Simulation summary

- Cd₂ZnPbSSe₃ in No. 6: DFT-PBEsol formation energy per atom -0.49 eV per atom
- Cu₃AgSr₂Sb₄ in No. 21, substitutional Ba on the Sr site, site fraction 1/6: DFT-r2SCAN (remark: doubtful: it includes the strain energy of another functional's geometry) ΔE_sub -0.21 eV
- Zn₂HgMgS₄ in No. 160: HSEsol calculated VBM–CBM gap 1.89 eV
- VNa₂KO₄ in No. 121: PET-OMat-S+D3(BJ) (machine-learned potential) bulk modulus B_0 45 GPa
- Mo₅Ge₃C in No. 193, neutral C vacancy, 36 atoms/cell: DFT-r2SCAN average displacement of first-nearest-neighbor atoms away from the defect site 0.013 Å, displacement d_max of the most displaced host atom 0.098 Å
- CoAgF₄ in No. 65, substitutional Zn on the Co site, site fraction 1/4: r²SCAN+rVV10 (remark: not the ground state) M_tot per cell 11 Bohr magnetons, largest local magnetic moment (spin contribution) 3.059 Bohr magnetons
- ZrVSb in I4/mmm: PET-OMAD-S (machine-learned potential) C44 43.34 GPa, VRH Poisson's ratio 0.356, longitudinal wave velocity of the polycrystalline aggregate 4.917 km s⁻¹, transverse sound velocity v_t of the polycrystalline aggregate 2.326 km s⁻¹, elastic Debye temperature θ_D 293.3 K
- NiPt₂Fe in No. 123, substitutional Sn on the Ni site, site fraction 1/8: DFT-r2SCAN electronic DOS in a window of about ±0.4 eV centered on the Fermi energy 0.705 states/eV per atom, spin polarization near E_F -62.83 %, largest local magnetic moment (spin contribution) 3.450 Bohr magnetons